N6Y5Zr [C2/m], C(N) (site 1 of 2), 1/18 substitution
functional: r²SCAN+D3(BJ)
mean density of states in a window of roughly ±0.4 eV centred on EF: 0.102 states/eV per atom

bismuth tantalate(010) slab [Cm], 3.9 Å thick film
functional: PET-OMAD-S (machine-learned potential)
surface energy σ: 0.54 J m⁻²

BiBr6Rh [C2], free-standing 2D crystal, 1-layer
functional: r²SCAN+rVV10
VBM depth below vacuum: 6.65 eV

Ta3Nb4Rh [P4/mmm], (110) surface, 9.2 Å film
functional: HISS
computed energy gap: 0.00 eV

CoGe2PdSi2 [R3m], In(Si) (4-fold site), 1/8 substitution
functional: DFT (r2SCAN)
mean density of states in a window of roughly ±0.4 eV centred on EF: 0.298 states/eV per atom

BaP2SrZn [Cmc2_1]
functional: DFT (r2SCAN)
average volume per atom: 27.0 Å^3/atom

Co5Ni3Pd4 [Cm], V(Co)^{0} (next to 6 Co, 1 Ni and 5 Pd), 36 atoms per supercell
functional: DFT (r2SCAN)
mean density of states in a window of roughly ±0.4 eV centred on EF: 0.959 states/eV per atom
spin polarization near EF: -72.13 %
net spin magnetisation per cell: 37.34 μ_B
max. atomic spin moment ms: 2.090 μ_B

Ni3Ru5(11-20) slab [P3m1], 6.6 Å thick film
functional: DFT (r2SCAN)
work function: 4.47 eV

barium hexaboride(311) slab [Pm-3m], 3.8 Å thick film
functional: r²SCAN+rVV10+SOC
remark: doubtful: it includes the strain energy of another functional's geometry
surface energy σ: 2.13 J m⁻²

AuC2Ti4Zn [P-6m2], Sn(Zn), 1/4 substitution
functional: DFT (PBEsol)
mean density of states in a window of roughly ±0.4 eV centred on EF: 0.651 states/eV per atom

SrIrCuO5 [C2/c]
functional: DFT (r2SCAN)
minimum interatomic distance: 1.859 Å

In2TeSe [R-3m], P substituting for Se, 25% P
functional: LAK
remark: doubtful: the k-mesh, or the interpolation on it, may be too coarse
mean density of states in a window of roughly ±0.4 eV centred on EF: 0.355 states/eV per atom

Sc2In2S [R-3m], neutral In-on-Sc antisite, 35-atom cell, from the pure elements
functional: SevenNet-0 (machine-learned potential)
E_f: 1.38 eV

Zn2PN3 [Cmc21], Sn substituting for Zn, 1 in 12
functional: MACE-MPA-0+D3(BJ) (machine-learned potential)
energy of substitution: 2.61 eV

Hf2ZrTiTe8, neutral Hf vacancy in a sheet, 36-atom cell
functional: TM
work function: 5.27 eV

barium sulfate(001) slab [Pnma], 7.1 Å thick film
functional: hybrid DFT (HSE06)
VBM depth below vacuum: 7.85 eV